First-principles data

Compound; Space group; Case; Functional; Formation energy [eV/atom]; measured
Y3Ag3Ga8; Immm, No. 71; -; r2SCAN; -0.51; -
HfNiSi; Pnma; -; r2SCAN; -0.92; -
La2Mg3Ag9; C222, No. 21; -; r2SCAN; -0.26; -
CdGe2O5; P-1, No. 2; -; r2SCAN+rVV10; -1.77; -
ordered Mg0.2Hg0.4Cd0.4Te; I-4m2, No. 119; -; HSE06+D3; -0.46; -
SrAlSnH; P3m1; -; r2SCAN+rVV10; -0.56; -
ordered CdTe0.2Se0.8; I-4, No. 82; -; r2SCAN+rVV10; -0.68; -
Co2Si3; P-3m1, No. 164; -; r2SCAN; -0.37; -
Ga2AlAsTe2Se; Cm, No. 8; -; r2SCAN+rVV10; -0.49; -
NdVO4; I4_1/amd, No. 141; -; r2SCAN; -3.25; -
scheelite-type BaMoO4; I41/a; -; vdW-DF-cx; -2.65; formation enthalpy -373.8 kcal/mol (298 K)
NiFeV4O12; C2, No. 5; -; r2SCAN; -2.27; -
In2GeSe; I-42d, No. 122; -; r2SCAN; -0.34; -
ZnAu2SnTeS3; Cm, No. 8; -; r2SCAN+rVV10; -0.25; -
Ti2ZnIn; P4/mmm, No. 123; -; PBEsol; -0.21; -
Cu16Mg7FeO32; P1, No. 1; -; HSE06; -1.02; -
In24ReAs7Se24; P1; -; r2SCAN+rVV10; -0.50; -
Mo2RuB2; Pnnm; -; r2SCAN; -0.41; -
Ca7BiSi8Te8O48; P312, No. 149; -; r2SCANh; -2.21; -
CaPdAs; Pnma, No. 62; -; r2SCAN; -1.04; -
HfWSi; Pnma, No. 62; -; r2SCAN; -0.65; -
Sr3WO6; P21/c; -; r2SCANh; -2.97; -
LaMg11Hg; C2/m, No. 12; -; r2SCAN; -0.13; -
La8Ti8Sb7AsO48; P312, No. 149; -; HSE06; -2.70; -
Rb16Fe15VF48; Fmmm, No. 69; -; r2SCAN+U; -2.80; -
Ag7ZnCr8Zr8S32; Fmm2, No. 42; -; r2SCAN; -1.20; -
SrAg2O2; I4_1/amd, No. 141; no spin; r2SCAN; -1.28; -
Y3In5; Cmcm, No. 63; -; r2SCAN; -0.62; -
U4Ni2C5; Pmmm, No. 47; -; r2SCAN; -0.24; -
InAsSe; Pnma, No. 62; -; optB86b-vdW; -0.29; -
Hg7Tl2; P-31m, No. 162; -; r2SCAN+rVV10; -0.03; -
Ag2CdSiO4; I-4, No. 82; -; HSE06; -1.38; -